W on the Si site at the coincidence interface between tetragonal WSi₂(110) and Ta-terminated TaN(0001) in the WC structure, Γ = 1/0.71 nm⁻² (antisite atoms), 4:9 surface-cell registry, azimuthal rotation 0.2°, TaN strained 3.1% and 2.3% by RPBE (remark: the same calculation in r2SCAN missed its lab check; an idealized interface, with no sites tried inside the TaN; the conductor would break within itself first) -> Rice-Wang change in the work of separation per antisite atom (negative if embrittling) (antisite atom on the TaN fracture surface) 1.63 eV
Co substituting for Si at the coincidence interface of Si-terminated CoSi2(111) with Ti(0001), one antisite atom per 0.86 nm², matched at 7:12 surface cells, rotated by 10.9°, Ti strained by -2.2% and -2.2% by RPBE (remark: the same calculation in r2SCAN missed its lab check; an idealized interface, with no sites tried inside the Ti; the partner has distorted; the interface was relaxed in a higher electronic state; the conductor would break within itself first) -> Rice-Wang change in the work of separation per antisite atom (negative if embrittling) (antisite atom on the Ti fracture surface) 0.18 eV